Simulation summary

Zn₄SnSiO₈ in I4̄, tetragonal
functional: rigid-ion Morse (force field)
volume: 12.4 Å³/atom

InSbSeTe₂, atomically thin sheet
functional: GGA-PBEsol
remark: without LO-TO splitting
highest Γ-point phonon frequency: 184 cm⁻¹

GeBi₂Te₄, atomically thin sheet, +1% biaxial strain in its plane
functional: GGA-PBEsol
mean NN distance: 3.016 Å
geometric thickness (center to center of the outermost atoms): 10.82 Å
shortest Ge–neighbor distance in the first coordination shell: 2.985 Å
distance from Ge to its farthest first-shell neighbor: 2.985 Å

ordered Ba₀.₅Ca₀.₅F₂ in R3̄m, rhombohedral, +0.75% biaxial strain in the (11-20) plane
functional: GGA-PBEsol
electron effective mass m*: 0.50 m₀